First-principles data

CaZrSiGeO₇ (space group P1); PBEsol (remark: doubtful: the cell and its end members may not have kept one structure); formation energy referenced to the C2 phases of CaZrSi₂O₇ and CaZrGe₂O₇ 0.889 meV per atom